Computed values

r2SCAN run on Ni at the Σ5 (210)[001] symmetric tilt grain boundary in fcc Al, interstitial, 2.8 solute atoms per nm² finished: shortest Ni-Al distance = 2.40 Å, expansion normal to the boundary, relative to the clean one = 0.17 Å
r2SCAN run on Ni replacing Sc at the Σ = 3 (112)[1-10] symmetrical tilt grain boundary in Cu3Au-type Al3Sc, 1.22 at/nm² of solute finished: shortest Ni-Al distance = 2.43 Å, expansion normal to the boundary, relative to the clean one = -0.17 Å